amorphous InGaZnO4 of low density (5.53 g/cm³), O atom (neighbours Ga at 1.83 Å (which has 5 O), Zn at 1.90 Å (4 O), Zn at 1.91 Å (4 O)), defect-free, quenched sample 7, 1 eV broadening, energy scale calibrated to ZnO's measured peak by r²SCAN with half a core hole (remark: not checked against measurements; a learned potential made the glass) -> oxygen K-edge photoabsorption cross section at peak 1 of 3 1.09 Mb, σ_abs at O K-edge peak 2 of 3 0.99 Mb, maximum cross-section of the 3rd of 3 peaks in the O K-edge absorption spectrum 0.77 Mb
amorphous ternary oxide containing gallium and zinc in a mole ratio of 2 to 1, O atom (neighbours Ga at 1.87 Å (which has 4 O), Ga at 1.90 Å (4 O), Ga at 1.91 Å (4 O); 2.51 Å from the defect) at an O vacancy (charge 0; the missing O was bonded to 2 Ga and 1 Zn; nearest metals Ga at 1.6 Å, Zn at 1.8 Å, Ga at 2.3 Å, Ga at 2.5 Å and Zn at 3.4 Å), 1 eV broadening, energy scale calibrated to ZnO's measured peak by r²SCAN with half a core hole (remark: not checked against measurements; a learned potential made the glass) -> oxygen K-edge photoabsorption cross section at peak 1 of 3 1.23 Mb, σ_abs at O K-edge peak 2 of 3 1.18 Mb, maximum cross-section of the 3rd of 3 peaks in the O K-edge absorption spectrum 1.09 Mb
amorphous In-Ga oxide (In:Ga = 1:2), O atom (neighbours Ga at 1.83 Å (which has 4 O), Ga at 1.85 Å (4 O), In at 2.09 Å (6 O); 3.5 Å from the defect) at an O vacancy (charge +2; the missing O was bonded to 1 In and 2 Ga; nearest metals In at 2.4 Å, Ga at 2.5 Å, Ga at 2.6 Å, Ga at 2.8 Å and Ga at 3.2 Å), 1 eV broadening, energy scale calibrated to ZnO's measured peak by LAK with a full core hole on r²SCAN geometries (remark: not checked against measurements; a learned potential made the glass; includes a lasting rearrangement of the glass) -> oxygen K-edge photoabsorption cross section at peak 1 of 3 0.96 Mb, σ_abs at O K-edge peak 2 of 3 1.09 Mb, maximum cross-section of the 3rd of 3 peaks in the O K-edge absorption spectrum 0.37 Mb